Calculated properties

Within PBE+D3(BJ), a two-dimensional crystal of monoclinic Bi2Sb2S3Te3 (C2/m, No. 12) (2 layers) is found to have a cleavage energy E_cl of 0.37 J/m².